DFT results

compound, symmetry, method, formation energy [eV/atom]
Bi2LiNaO4, "C2, No. 5", r2SCAN meta-GGA, -1.49
Fe2MnTa3, "P-3m1, No. 164", DFT (PBE), -0.18